Calculated properties

rhombohedral ordered Cs0.5Rb0.5GaCl4 (R-3, No. 148) by r²SCAN+rVV10 -> in-plane (ab) hole effective mass 10 mₑ, hole effective mass along [001] 8.3 mₑ
orthorhombic aurous sulfide (Au2S) (Cmcm, No. 63) by r2SCAN meta-GGA -> mh* (∥ a) 0.39 mₑ, m*h,b 0.84 mₑ, hole effective mass along [001] 3.1 mₑ
monoclinic Cs6BrF5 (C2/m, No. 12) by r²SCAN+rVV10 -> m*h (∥ [10−1]) 0.71 mₑ
monoclinic CsBeAs (C2/m, No. 12) by r²SCAN+rVV10 -> m*h,b 0.15 mₑ, hole effective mass at 6° from the normal to the ab plane 17 mₑ
monoclinic TlMnIBr2 (P21/m, No. 11) by r²SCAN+U+rVV10 -> hole mass 2° off the c-axis 0.56 mₑ, m*h,b 2.4 mₑ, valence-band hole effective mass at an angle of 2° to the reciprocal axis a* 13 mₑ
orthorhombic Sr5(BO3)3Br (C2221, No. 20) by r2SCAN meta-GGA -> hole effective mass along [001] 1.8 mₑ, mh* (∥ a) 2.7 mₑ
tetragonal BaAl2Te4 (I422, No. 97) by r²SCAN+rVV10 -> in-plane (ab) hole effective mass 1.0 mₑ, hole effective mass along [001] 0.43 mₑ
Cu2Se3O6 (P-1) by r²SCAN+rVV10 -> mh* (3° from b) 3.1 mₑ, valence-band hole effective mass at an angle of 2° to the reciprocal axis a* 6.6 mₑ, hole effective mass at 3° from the normal to the ab plane 44 mₑ
tetragonal LaCeO2Br2 (P4mm, No. 99) by r²SCAN+rVV10 -> in-plane (ab) hole effective mass 39 mₑ
Li2Sc2PaSe6 (C2/m) by r2SCAN meta-GGA -> mh* (13° from a) 30 mₑ
trigonal Li2VHO2 (P-3m1, No. 164) by r2SCAN meta-GGA -> in-plane (ab) hole effective mass 1.6 mₑ
triclinic C21H13ClO (P-1, No. 2) by r²SCAN+rVV10 -> valence-band hole effective mass at an angle of 16° to the reciprocal axis a* 3.2 mₑ, mh* (16° from b) 8.9 mₑ, hole effective mass at 4° from the normal to the ab plane 36 mₑ
tetragonal terbium oxytelluride (Tb2O2Te) (I4/mmm, No. 139) by r2SCAN meta-GGA -> in-plane (ab) hole effective mass 0.32 mₑ, hole effective mass along [001] 4.6 mₑ
orthorhombic NaNpO4 (Cmmm, No. 65) by r2SCAN meta-GGA -> mh* (∥ a) 2.5 mₑ, hole effective mass along [001] 3.7 mₑ, m*h,b 31 mₑ
orthorhombic ordered Rb0.5Li0.5CuCl2 (I222, No. 23) by r²SCAN+rVV10 -> m*h,b 1.1 mₑ, hole effective mass along [001] 1.5 mₑ, mh* (∥ a) 1.9 mₑ
monoclinic La(SeO4)F (C2/m, No. 12) by r2SCAN meta-GGA -> mh* (⊥ ab plane) 3.6 mₑ, mh* (∥ a) 12 mₑ, m*h,b 39 mₑ
triclinic C22H20N2O3 (P1, No. 1) by r²SCAN+rVV10 -> mh* (13° from b) 20 mₑ
CaSbS2Br (C2/m) by r²SCAN+rVV10 -> m*h,b 1.7 mₑ, mh* (5° from a) 1.9 mₑ, hole effective mass at 5° from the normal to the ab plane 5.4 mₑ
monoclinic Ba2N2Se (C2/c, No. 15) by r²SCAN+rVV10 -> hole mass 10° off the c-axis 2.0 mₑ, m*h,b 2.4 mₑ, valence-band hole effective mass at an angle of 10° to the reciprocal axis a* 14 mₑ
orthorhombic Na2NiBr4 (Cmmm, No. 65) by r²SCAN+U+rVV10 -> hole effective mass along [001] 0.50 mₑ
CoF2·2H2O (P-1) by r²SCAN+U+rVV10 -> mh* (2° from a) 36 mₑ
monoclinic K2GeCl4F2 (C2/m, No. 12) by r2SCAN meta-GGA -> m*h,b 0.99 mₑ, hole effective mass along [001] 1.4 mₑ, hole effective mass along a* 23 mₑ
tetragonal Na2SbF6 (P42/mnm, No. 136) by r2SCAN meta-GGA -> in-plane (ab) hole effective mass 5.7 mₑ, hole effective mass along [001] 8.4 mₑ
monoclinic TlAg(SO4)2 (C2/m, No. 12) by r2SCAN meta-GGA -> mh* at 12° from [10−1] 3.9 mₑ, m*h,b 4.0 mₑ, mh* at 18° from [101] 22 mₑ
Na3LiPu2O6 (C2/m) by r2SCAN meta-GGA -> mh* at 3° from [10−1] 9.7 mₑ, mh* at 3° from [101] 18 mₑ
monoclinic FrEuPS4 (P21/m, No. 11) by r²SCAN+rVV10 -> m*h,b 25 mₑ
monoclinic RbWO(P2O7) (P21/c, No. 14) by r²SCAN+U -> mh* (∥ a) 1.8 mₑ
Sr2CoReO6 (P21/c) by r²SCAN+U -> m*h,b 1.1 mₑ, mh* (17° from a) 1.7 mₑ, hole effective mass at 17° from the normal to the ab plane 4.3 mₑ
monoclinic Ba3Np2PuO9 (C2/m, No. 12) by r2SCAN meta-GGA -> m*h,b 9.5 mₑ, m*h (∥ [101]) 9.9 mₑ
tetragonal Tl3CoCl5 (I4/mcm, No. 140) by r²SCAN+U+rVV10 -> in-plane (ab) hole effective mass 1.1 mₑ, hole effective mass along [001] 14 mₑ
monoclinic K5AtO6 (C2/m, No. 12) by r2SCAN meta-GGA -> m*h (∥ [10−1]) 8.5 mₑ, m*h (∥ [101]) 11 mₑ, m*h,b 24 mₑ
tetragonal KInCl2 (P4/mmm, No. 123) by r²SCAN+rVV10 -> in-plane (ab) hole effective mass 0.33 mₑ, hole effective mass along [001] 0.32 mₑ